Simulation summary

According to MACE-MPA-0 (machine-learned potential), YCu2As2 (space group P-3m1) has an energy of formation of -0.6 eV/atom. At the DFT (r2SCAN) level, Ba2Lu2S5 (space group #46) (remark: doubtful: it includes the strain energy of another functional's geometry) shows an energy of formation of -2.3 eV/atom. At the MACE-MPA-0 (machine-learned potential) level, Fe13CoIr2 (space group #123) shows an energy of formation of 0.0 eV/atom. At the hybrid DFT (HSE06) level, BaAl2SnO6 (space group #123) (remark: doubtful: it includes the strain energy of another functional's geometry) shows an energy of formation of -2.3 eV/atom. According to hybrid DFT (HSE06), InGaBi2 (space group I-42d) (remark: doubtful: it includes the strain energy of another functional's geometry) has an energy of formation of -0.1 eV/atom. According to DFT (LDA), Ti5C4N (space group #71) (remark: doubtful: it includes the strain energy of another functional's geometry) has an energy of formation of -1.3 eV/atom. At the RPA@r2SCAN level, SiH4 (space group I-43m) shows an energy of formation of 0.0 eV/atom. According to r2SCAN+rVV10, Hg2CdSn2S5 (space group R3m) (remark: doubtful: it includes the strain energy of another functional's geometry) has an energy of formation of -0.4 eV/atom.